With DFT (PBE), we obtain for a (010)-oriented film of CaSb2 (~9 Å thick) a vacuum work function of 3.76 eV. With DFT (PBEsol), we obtain for the (11-20) surface plane of WC-type NbN (space group #187) (14.8-Å-thick slab) a vacuum work function of 4.14 eV. When NbN (phase not stated) is measured, the work function is 3.92 eV.